DFT results

HfTiPdCu in P4mm, (110) surface, slab thickness = 4.5 Å by HSE06 → density of states within about 0.2 eV of the Fermi level 0.518 states/eV per atom
SrCu2SnSb2 in P-3m1, Te substituting for Sb, 1 in 8 by r2SCAN → substitution energy -0.34 eV
Ca3CuN2O in P4/mmm, (110) surface, slab thickness = 4.9 Å by HISS → work function 3.71 eV
Ta4Ir5 in I4/mmm by HSE06 (remark: doubtful: the cell's symmetry or starting geometry may have kept it from a lower structure) → formation energy -0.74 eV/atom
ZnSnO3 in R-3c by HSE06 → volume 11.4 Å³/atom
Cs3Bi2Cl9 in P321, (10-11) surface, slab thickness = 10.8 Å by PBEsol → mean distance to the nearest neighbour 2.814 Å, distance between the film's outermost nuclei 9.978 Å, shortest distance between two atoms 2.505 Å
ScTa2Ga4 in I4/mmm, (101) surface, slab thickness = 4.2 Å by r2SCAN-L → density of states within about 0.2 eV of the Fermi level 0.879 states/eV per atom
Ti3TaC2N2 in R-3m, niobium on the tantalum site, on 1 of 4 sublattice sites by MS-PBEl → density of states within about 0.4 eV of the Fermi level 0.358 states/eV per atom
TaZn2Ga4 in I4/mmm, neutral tantalum monovacancy, relative to the pure elements, supercell of 28 atoms by r2SCAN+D3(BJ)-ATM (remark: doubtful) → formation energy 0.89 eV
CdZn2Se3 in I-4m2 by DD-RSH-CAM → calculated widest gap near the Fermi level 2.385 eV, calculated gap between filled and empty levels 2.385 eV
MgNd2Ni2 in P4/mbm, (100) surface, slab thickness = 3.7 Å by PBEsol → surface energy 1.10 J/m2
Sr2CuO2F2 in Fmmm by SevenNet-l3i5 (machine-learned potential) → volume 14.8 Å³/atom
MgY2CoO6 in R-3, (11-20) surface, slab thickness = 8.1 Å by r2SCAN+rVV10 → magnetic moment 0.23 μB/atom
La2Ir3Ga in R-3m, Pt substituting for Ir, 1 in 12 by optB88-vdW (remark: doubtful: it includes the strain energy of another functional's geometry) → substitution energy -0.70 eV
ordered HfTa0.5Nb1.5N3 in P3m1, neutral nitrogen monovacancy (site 3 of 6), relative to the pure elements, supercell of 48 atoms by r2SCAN (remark: doubtful) → formation energy 3.29 eV
Cu4Al in P21/m, (001) surface, 12.7 Å film by PBEsol → surface energy 1.95 J/m2
Ta6CrGa in Pm-3 by r2SCAN → density 14.69 g/cm³, mean distance to the nearest neighbour 2.622 Å, lattice constant a 5.149 Å, mean distance from Ta to its 14 nearest neighbours 2.992 Å
CaYNi2As2 in P-3m1, neutral arsenic monovacancy, supercell of 24 atoms by r2SCAN → density of states within about 0.4 eV of the Fermi level 0.535 states/eV per atom
La3Si2C2 in I4/mmm by r2SCAN → density of states within about 0.2 eV of the Fermi level 0.653 states/eV per atom
HgTlCl in P4/nmm, (100) surface, 6.5 Å film by HSE06 → electron affinity 3.23 eV
FrAgSnCl2F4 in C2 by PET-MAD-S 1.6+D3(BJ) (machine-learned potential) → bulk modulus 23 GPa
YPd3S4 in Pm-3n, phosphorus on the sulfur site, on 1 of 16 sublattice sites by PBEsol → substitution energy 0.73 eV
Cr5Al in Cmmm, (100) surface, slab thickness = 8.2 Å by r2SCAN (remark: doubtful) → surface energy 2.43 J/m2
Sr3PdGa3 in P-1, neutral Ga vacancy (next to 1 Ga and 1 Pd), 28-atom cell by HSE06 → density of states within about 0.4 eV of the Fermi level 0.565 states/eV per atom